Calculated properties

Q: What does r2SCAN+rVV10 give for Lu2MgSe4 in No. 227 (at a temperature of 300 K)?
A: The cubic forces at classical thermal displacements percent of harmonic is 20, the four phonon percent of heat carrying phonons scattering is 11 and the tunnelling percent of conductivity is 4.